formula & system & theory & remark & result \\
\hline
polar orthorhombic (Pca21) ZrO2 with Ti on 12.5% of the cation sites & (001) film at +2% biaxial strain, one quasi-random Zr28Ti4O64 cell, single domain, axis 1 the long one and 3 along the polarization as counted from fluorite & PBEsol & not checked against measurements & elastic constant C44 69 GPa; elastic constant C55 17 GPa; elastic constant C66 76 GPa \\
single Rh atom on a suspended 1T-PtSe$_2$ monolayer containing a single Pt vacancy & relaxed adsorption configuration, approached from below & r²SCAN+rVV10 & - & Bader charge of Rh 0.29 e; Hirshfeld moment of Rh 0.11 μB; net spin moment 1 μB; shortest Rh-Se distance 2.37 Å \\